With EAM (force field), we obtain for AuAg3Pt4W4 (space group I4mm) a S-wave velocity of the polycrystalline material of 1.344 km s⁻¹ and a θ_D from the mean sound velocity of 178.4 K.

Calculations on Cr2FeKO8 (space group C2/m) with PBEsol (remark: not the ground state) yield a maximum atom-resolved spin moment of 3.733 Bohr magnetons.

Calculations on ordered InAs0.4Sb0.6 (space group R-3m) with PBEsol (remark: without LO-TO splitting) yield a highest-frequency Γ mode without LO–TO splitting of 126 1/cm.

With HSE06, we obtain for neutral interstitial Rb (Rb_{i}) in PtRb2Br2I4 (space group I4/mmm) (36-atom cell, from the pure elements) (remark: doubtful: it includes the strain energy of another functional's geometry) a defect formation energy of -0.50 eV.

Calculations on the (100) surface of NbAs2 (space group C2/m) (16.3 Å film) with PBEsol yield a surface energy σ of 1.68 J m⁻².

With MACE-MPA-0 (machine-learned potential), we obtain for LaRuAsO (space group P4/nmm) a cell volume per atom of 17.7 Å³ per atom.

With LDA, we obtain for CuTi2Sb3 (space group P-4m2) a mean density of states in a window of roughly ±0.4 eV centred on E_F of 0.740 states/eV per atom.

With BLYP, we obtain for Au2SeSO8 (space group P-4) (remark: doubtful: it includes the strain energy of another functional's geometry) a heat of formation of -0.23 eV atom⁻¹.

Calculations on Ta3MnRu2 (space group P4/mmm) with MACE-MPA-0 (machine-learned potential) yield a Hill shear modulus of 62.18 GPa, a Hill Young's modulus E_H of 169.8 GPa, an elastic tensor component C11 of 357.2 GPa, an elastic tensor component C12 of 185.0 GPa, an elastic tensor component C13 of 180.8 GPa and an elastic tensor component C33 of 201.7 GPa.

Calculations on a P-for-N substitution (P_{N}) (site 4 of 4) in GaIn5N6 (space group R3) (1 in 12) with r2SCAN yield an energy of substitution of 0.70 eV.

With HISS, we obtain for Cu8Au2Si (space group C2/m) a theoretical VBM–CBM gap of 0.00 eV.

With r2SCAN, we obtain for V2Si2O7 (space group Fd-3m) a theoretical largest eigenvalue gap in the neighborhood of the Fermi level of 1.543 eV and a theoretical electronic gap between occupied and empty levels of 1.543 eV.

Calculations on a two-dimensional crystal of ordered In0.5Ga0.5Se0.5Te0.5 (space group P63mc) (2 layers) with rVV10 (remark: doubtful) yield a valence band maximum below the vacuum level of 5.74 eV.

Calculations on the (100) surface of YMn2PN (space group Cmcm) (3.6 Å film) with SOGGA yield a total magnetic moment per atom of 1.64 Bohr magnetons per atom.

With r2SCAN, we obtain for rock-salt BiY (space group Fm-3m) a bulk modulus of 58 GPa.

With r²SCAN+SOC, we obtain for a neutral In vacancy in Sr3RhIn3Sn2 (space group P31m) (27-atom cell, from the pure elements) (remark: doubtful: it includes the strain energy of another functional's geometry) a defect formation energy of 1.49 eV.